crystal; symmetry; case; functional; result
oxygen difluoride; Pnma; -; LDA; effective mass of electrons 2.24 m₀
Cd₃PbSeTe₃; Pmm2; under biaxial strain of +1% in the (001) plane, other dimensions fixed; PBEsol; "elastic strain energy 1.408 meV per atom; direction-averaged in-plane stress σip (positive for tension) 0.763 GPa"
HgPb₃S₂Se₂; R3m; -; HSE06; theoretical smallest valence-to-conduction band gap at the same k-point 0.901 eV
F₂I₄PbRb₂; I4/mmm; -; HSE06; ΔEf -1.4 eV atom⁻¹